Computed values

monoclinic La₄SnPbO₁₀ (P2/m, No. 10) was studied in HISS, where its theoretical band gap equals 3.7 eV.

A neutral Ag vacancy (site 3 of 4) in Au4Ag7Sb (C2/m) (36-atom cell, from the pure elements) was studied in r2SCAN meta-GGA, where its formation energy equals 0.2 eV.

Tl substituting for Hg in Ag2HgGeTe4 (I-4) (1 in 4) was studied in r²SCAN+D3(BJ), where its substitution energy equals 0.5 eV.

Within HISS, tetragonal Y₇TaIr₆Au₂ (I4mm, No. 107) (close dopant pair) is found to have a density of states within about 0.4 eV of the Fermi level of 0.430 states/eV per atom.